DFT-PBEsol gives CaPd2Zn2 in No. 127 a mean density of states in a window of roughly ±0.4 eV centred on E_F of 0.338 states/eV per atom. DFT-r2SCAN gives BaSr2Ag6 in No. 191 a mean density of states in a window of roughly ±0.4 eV centred on E_F of 0.391 states/eV per atom. DFT-r2SCAN gives Co2PtNi3 in C2/m a mean density of states in a window of roughly ±0.4 eV centred on E_F of 0.991 states/eV per atom, a spin polarisation in the vicinity of the Fermi level of -70.35 % and a largest single-site spin moment (m_max) of 2.002 Bohr magnetons. DFT-HSE06 predicts that a Ti substitutional on Nb (next to 4 Nb and 12 V) in Nb3V8Mo in No. 156 (1 in 9) has a mean density of states in a window of roughly ±0.4 eV centred on E_F of 0.585 states/eV per atom. DFT (LDA) gives an In substitutional on Si in beta-ZrSi in No. 63 (1 in 12) a mean density of states in a window of roughly ±0.4 eV centred on E_F of 0.343 states/eV per atom. rev-vdW-DF2 gives an In substitutional on Ge (next to 1 C) in SnGe4C in No. 8 (4.17% In) a mean density of states in a window of roughly ±0.4 eV centred on E_F of 0.147 states/eV per atom. r2SCAN+rVV10 gives Zr4FeNiAs2 in No. 6 a mean density of states in a window of roughly ±0.4 eV centred on E_F of 0.722 states/eV per atom. DFT-PBEsol gives Ni substituting for Co in Mn2CoIn in F-43m (1 in 8) (remark: doubtful) a mean density of states in a window of roughly ±0.4 eV centred on E_F of 0.746 states/eV per atom, a spin polarisation in the vicinity of the Fermi level of 11.83 %, a total magnetic moment per cell of 14.02 Bohr magnetons and a largest single-site spin moment (m_max) of 3.157 Bohr magnetons. r2SCAN+rVV10 gives Mn substituting for Cu in Cu3Sn in P63/mmc (8.33% Mn) a mean density of states in a window of roughly ±0.4 eV centred on E_F of 0.273 states/eV per atom, a spin polarisation in the vicinity of the Fermi level of -5.16 %, a total magnetic moment per cell of 3.794 Bohr magnetons and a largest single-site spin moment (m_max) of 3.838 Bohr magnetons. HISS gives neutral antisite Pt on the Sn sublattice in MgPt6Sn in No. 123 (32-atom cell) a mean density of states in a window of roughly ±0.4 eV centred on E_F of 0.592 states/eV per atom. HISS predicts that the neutral N interstitial in SrMg6Al2 in No. 123 (72-atom cell) has a mean density of states in a window of roughly ±0.4 eV centred on E_F of 0.368 states/eV per atom. DFT-r2SCAN gives CoAl5 in No. 140 a mean density of states in a window of roughly ±0.4 eV centred on E_F of 0.285 states/eV per atom. DFT-HSE06 gives a Si substitutional on Al in Y3AlN in No. 221 (1 in 8) a mean density of states in a window of roughly ±0.4 eV centred on E_F of 0.365 states/eV per atom. HSE12 predicts that TaNi5 in No. 65 has a mean density of states in a window of roughly ±0.4 eV centred on E_F of 0.381 states/eV per atom. DFT-r2SCAN gives a neutral vacant Fe site (site 1 of 2) in FeNi2 in No. 189 (27-atom cell) a mean density of states in a window of roughly ±0.4 eV centred on E_F of 0.784 states/eV per atom, a spin polarisation in the vicinity of the Fermi level of -65.92 %, a total magnetic moment per cell of 35.83 Bohr magnetons and a largest single-site spin moment (m_max) of 3.167 Bohr magnetons. r2SCAN+rVV10 gives Ca6RuO8 in No. 225 a mean density of states in a window of roughly ±0.4 eV centred on E_F of 0.262 states/eV per atom, a spin polarisation in the vicinity of the Fermi level of -100 % and a largest single-site spin moment (m_max) of 1.313 Bohr magnetons. DFT-HSE06 predicts that a Sb substitutional on As (site 2 of 3) in Ca2TiNi3As4 in No. 21 (1 in 12) has a mean density of states in a window of roughly ±0.4 eV centred on E_F of 0.339 states/eV per atom. r2SCAN-L predicts that a neutral Pt vacancy in Hf3Pt2NiAl3 in P31m (27-atom cell) has a mean density of states in a window of roughly ±0.4 eV centred on E_F of 0.387 states/eV per atom. DFT-PBEsol predicts that a Mn substitutional on Co (site 1 of 2) in Sr2Co2O5 in No. 8 (1 in 8) has a mean density of states in a window of roughly ±0.4 eV centred on E_F of 0.556 states/eV per atom, a spin polarisation in the vicinity of the Fermi level of -45.91 %, a total magnetic moment per cell of 17.77 Bohr magnetons and a largest single-site spin moment (m_max) of 2.610 Bohr magnetons. DFT-PBEsol gives SrCoZnP in No. 129 a mean density of states in a window of roughly ±0.4 eV centred on E_F of 0.618 states/eV per atom, a spin polarisation in the vicinity of the Fermi level of 10.82 % and a largest single-site spin moment (m_max) of 0.279 Bohr magnetons. DFT-r2SCAN predicts that neutral antisite Ni on the Ge sublattice (6-fold site) in Y3Ni7Ge4 in No. 12 (28-atom cell) has a mean density of states in a window of roughly ±0.4 eV centred on E_F of 0.683 states/eV per atom. r2SCAN+rVV10 gives La2CrAl3 in No. 194 a mean density of states in a window of roughly ±0.4 eV centred on E_F of 0.592 states/eV per atom, a spin polarisation in the vicinity of the Fermi level of 7.51 % and a largest single-site spin moment (m_max) of 3.704 Bohr magnetons. DFT-r2SCAN predicts that a Zn substitutional on Mn in CuMn2S4 in No. 141 (1 in 8) has a mean density of states in a window of roughly ±0.4 eV centred on E_F of 0.318 states/eV per atom, a spin polarisation in the vicinity of the Fermi level of 84.83 %, a total magnetic moment per cell of 23 Bohr magnetons and a largest single-site spin moment (m_max) of 3.697 Bohr magnetons. DFT-r2SCAN predicts that Zr3Co4Si4 in No. 71 has a mean density of states in a window of roughly ±0.4 eV centred on E_F of 0.653 states/eV per atom. DFT-HSE06 predicts that Ni6CuGe in P-6m2 (remark: doubtful: the cells may be in different spin or electronic states, so their differences needn't come from the stated change) has a mean density of states in a window of roughly ±0.4 eV centred on E_F of 0.390 states/eV per atom, a spin polarisation in the vicinity of the Fermi level of -33.07 % and a largest single-site spin moment (m_max) of 0.687 Bohr magnetons. DFT (LDA) predicts that Sc substituting for Zr in ZrCo2Al in Fm-3m (1 in 8) has a mean density of states in a window of roughly ±0.4 eV centred on E_F of 0.693 states/eV per atom, a spin polarisation in the vicinity of the Fermi level of 13.62 %, a total magnetic moment per cell of 4.561 Bohr magnetons and a largest single-site spin moment (m_max) of 0.318 Bohr magnetons. DFT-PBEsol gives TiCoPtAl in No. 119 a mean density of states in a window of roughly ±0.4 eV centred on E_F of 0.628 states/eV per atom. DFT-PBEsol gives InCuFe2Se4 in No. 121 a mean density of states in a window of roughly ±0.4 eV centred on E_F of 0.682 states/eV per atom and a largest single-site spin moment (m_max) of 2.843 Bohr magnetons. DFT-HSE06 gives Sc2PdCu in No. 123 a mean density of states in a window of roughly ±0.4 eV centred on E_F of 0.555 states/eV per atom. PBEsol+SOC gives a Mn substitutional on Ir (site 1 of 2) in Ti6Ir7Al16 in No. 225 (1 in 7) a mean density of states in a window of roughly ±0.4 eV centred on E_F of 0.588 states/eV per atom, a total magnetic moment per cell of 2.665 Bohr magnetons, a largest single-site spin moment (m_max) of 1.979 Bohr magnetons and a magnitude of the largest atomic orbital magnetic moment of 0.036 Bohr magnetons. DFT (LDA) gives neutral antisite Sn on the Ge sublattice (site 2 of 6) in SnGe3 in No. 156 (32-atom cell) a mean density of states in a window of roughly ±0.4 eV centred on E_F of 0.147 states/eV per atom. DFT-PBEsol predicts that a neutral vacant Ca site in Ca2Ni3AgSb4 in No. 115 (30-atom cell) has a mean density of states in a window of roughly ±0.4 eV centred on E_F of 0.532 states/eV per atom.